Calculated properties

At the r2SCAN+SOC level, the (110) surface of HfZrRuCo [F-43m] (4.5 Å film) shows a work function of 3.92 eV.

At the WC level, a neutral palladium vacancy defect (8-fold site) in tetragonal LaPd2Al4Si [P4/nmm] (vs. pure elements, 32 atoms/cell) (remark: doubtful: it includes the strain energy of another functional's geometry) shows a formation energy E_f of 3.10 eV.

According to r2SCAN, tetragonal Cu4MnSe4 [I-42m] has a formation enthalpy of -0.35 eV per atom.

At the PET-OMat-S (machine-learned potential) level, tetragonal Nb2Co(101) surface [I4/mcm] (9.6 Å thick layer) shows a surface energy γ of 2.34 J/m^2.

At the r2SCAN level, hexagonal InSn(11-20) surface [P-6m2] (14.6 Å thick layer) (remark: doubtful: it includes the strain energy of another functional's geometry) shows a surface energy γ of 0.37 J/m^2.

At the r2SCAN level, As substituting for Te in Ag2ZnGeTe4 [I-4] (1 in 16) shows a cell length a of 6.309 Å, a lattice parameter c of 12.07 Å, an average distance from the impurity site to the 4 nearest atoms of 2.482 Å and a change in average atomic volume of -1.698 %.

According to r2SCAN, cubic calcium nitride fluoride(001) surface [Fd-3m] (12.3 Å thick layer) has an ionisation energy of 2.96 eV.

According to LDA, a neutral molybdenum antisite on the vanadium site in rhombohedral VMoF6 [R-3] (supercell of 32 atoms) (remark: doubtful) has a total spin magnetic moment of the cell of 9 μB and a largest on-site spin moment of 2.254 μB.